Computed values

At the r²SCAN+rVV10 level, a niobium dopant on an indium site in ordered In₀.₇₅Al₀.₂₅As [P-43m, No. 215] (atomically ordered alloy) shows a Bader charge of the Nb atom (defect charge +2) of 1.48 e, a Bader charge of the Nb atom (defect charge +1) of 1.38 e and a Bader charge of the Nb atom (defect charge 0) of 1.24 e.

At the r2SCAN level, a niobium dopant on an yttrium site in YAl₃N₄ [Cm, No. 8] (atomically ordered alloy) shows a Bader charge of the Nb atom (defect charge +2) of 2.35 e and a Bader charge of the Nb atom (defect charge +1) of 2.02 e.